* monoclinic Co2O(PO4) (C2/c, No. 15): HSE06 calculated least direct gap 2.07 eV
* tetragonal MgV4O5 (I4/m, No. 87): HSE06 calculated least direct gap 3.14 eV, density 5.21 g/cm³, energy above competing phases 3 meV/atom
* triclinic Ba5CAs2 (P1, No. 1): r2SCAN calculated least direct gap 0.22 eV
* orthorhombic Al3NbO6 (Cmcm, No. 63), spin-paired calculation: r2SCAN calculated least direct gap 1.65 eV
* antifluorite Rb2O (Fm-3m): HSE06 calculated least direct gap 3.35 eV
* orthorhombic YMoO3 (Pnma, No. 62): HSE06 calculated least direct gap 2.67 eV, calculated band gap with spin-orbit coupling 2.67 eV
* hexagonal RbKBa5MgFe4W2O19 (P6_3mc, No. 186): HSE06 calculated least direct gap 3.46 eV
* rhombohedral Cu2NiHfO6 (R3, No. 146): r²SCAN+U calculated least direct gap 0.93 eV
* Hf3N4 (Pnma): r2SCAN calculated least direct gap 1.37 eV [expt.: Hf3N4 (cubic Th3P4 type, I-43d): band gap 1.8 eV (nearly direct; spectroscopy combined with theory, soft X-ray spectroscopy)]
* orthorhombic FeGeS2 (C222, No. 21): r²SCAN+rVV10 calculated least direct gap 0.49 eV
* monoclinic AgTiVO5 (P2_1/c, No. 14): r2SCAN calculated least direct gap 1.95 eV
* BaSnSb2S6 (C2/c): r2SCAN calculated least direct gap 1.70 eV
* monoclinic BaNiInO4 (P2_1, No. 4): r²SCAN+U calculated least direct gap 2.05 eV
* monoclinic Bi2PdHfSe6 (P2_1, No. 4): r²SCAN+rVV10 calculated least direct gap 0.63 eV
* HgNi3SbO8 (R-3m): HSEsol calculated least direct gap 1.66 eV, density 5.78 g/cm³, energy above competing phases 98 meV/atom
* monoclinic CuNiO2 (C2/m, No. 12): HSE06 calculated least direct gap 3.65 eV, density 6.66 g/cm³, energy above competing phases 18 meV/atom
* BaZn4O5 (Pca21): r2SCAN calculated least direct gap 0.81 eV
* orthorhombic Li2V(PO4)F2 (Pnma, No. 62): HSE06 calculated least direct gap 3.45 eV, density 3.14 g/cm³, energy above competing phases 15 meV/atom
* LaVO4 (P21/c), no spin: r²SCANh calculated least direct gap 5.00 eV, density 5.07 g/cm³
* trigonal CsAl(PO4)F (P3, No. 143): HSEsol calculated least direct gap 6.83 eV, density 3.36 g/cm³
* orthorhombic SrMnO2 (Pmmn, No. 59): HSE06 calculated least direct gap 2.92 eV
* tetragonal BaFe2O4 (I4_1/a, No. 88): HSE06 calculated least direct gap 2.12 eV
* tetragonal Al2WTe4 (P422, No. 89): r²SCAN+rVV10 calculated least direct gap 0.82 eV
* Y2Si3O3N4 melilite: HSE06 calculated least direct gap 4.80 eV